Task: estimate the PBEsol result for ordered HgS0.25Se0.75 (P3m1, No. 156) (biaxially strained by -1.2% in the (0001) plane).
Answer: energy relative to the unstrained cell 2.203 meV/atom and mean in-plane stress, positive in tension -1.024 GPa

Q: What does PBE0 give for ordered HgSe0.25Te0.75 (P-43m, No. 215) (under uniaxial strain of -2.4% in the [111] direction) (remark: doubtful: the step to a band edge, which was taken from another method's bands, may not hold here)?
A: The calculated band gap is 0.80 eV.

Q: What does PBEsol give for Fe2Co2PtNi (Amm2, No. 38) (biaxially strained by +2.4% in the (010) plane)?
A: The volume is 11.8 Å³/atom.

Task: estimate the bond-order (force field) result for ordered CdSe0.375Te0.625 (Pm, No. 6) (Pm atomic arrangement with 46% mixed pairs).
Answer: volume 31.5 Å³/atom